1. Au4CaIn (Cmmm): DFT (r2SCAN) unscreened intraband plasma energy 6.29 eV, minimum Drude plasma frequency over polarization directions 5.55 eV, lowest plasmon energy 11.18 eV, −ε′/ε″ (633 nm) 0.80, total solar absorptance of an opaque surface 28 %, visible transmittance T_vis at a film thickness of 10 nm 27 %
2. MgScZn11 (C2/m): DFT (r2SCAN) unscreened intraband plasma energy 5.34 eV, minimum Drude plasma frequency over polarization directions 4.62 eV, lowest plasmon energy 12.48 eV, −ε′/ε″ (633 nm) 0.10, total solar absorptance of an opaque surface 31 %, visible transmittance T_vis at a film thickness of 10 nm 10 %
3. CaGe2MgNi2 (P-3m1): DFT (r2SCAN) unscreened intraband plasma energy 4.98 eV, minimum Drude plasma frequency over polarization directions 2.45 eV, lowest plasmon energy 15.41 eV, −ε′/ε″ (633 nm) 0.43, total solar absorptance of an opaque surface 43 %, visible transmittance T_vis at a film thickness of 10 nm 44 %
4. Zr4C3As (P63/mmc): DFT (r2SCAN) unscreened intraband plasma energy 3.81 eV, minimum Drude plasma frequency over polarization directions 1.94 eV, lowest plasmon energy 19.75 eV, total solar absorptance of an opaque surface 50 %, visible transmittance T_vis at a film thickness of 10 nm 33 %, width of the photon-energy range with hyperbolic dispersion 0.36 eV